{"compound": "monoclinic ZrO2", "space_group": "P21/c", "system": "Pt on Zr's site, charge -3, spin 1/2, about C1 symmetry, nucleus: Zr with 7 O at 2.08 to 2.31 Å and 1 Pt at 2.79 Å, 2.79 Å from the atom with the most spin", "method": "hybrid DFT (HSE06)", "remark": "hardly checked against measurements for such a metal; this charge is never the stable one; the isotropic part is numerically unsure by about 3 MHz; the isotropic part lacks core polarization", "isotropic ⁹¹Zr hyperfine coupling a [MHz]": 1.93}